formula, space group, system, theory, result
InCuCo, #156, "biaxial ε∥ = +0.5%, (0001) plane", LDA, cell volume per atom 13.3 Å3/atom
ordered W0.5Mo0.5S2, -, "two-dimensional crystal, uniaxial strain of +2% parallel to the shortest primitive vector, no Poisson relaxation", HSE06@PBE, calculated Eg (direct) 2.279 eV
ordered Ba0.75Sr0.25O, #221, "+2.25% shear, axes [110] and [001]", LDA, strain-induced change in total energy 1.197 meV per atom; τ 0.873 GPa
Cd6Mg2S3Se5, #8, "biaxial ε∥ = +2%, (001) plane", WC, calculated energy gap 0.84 eV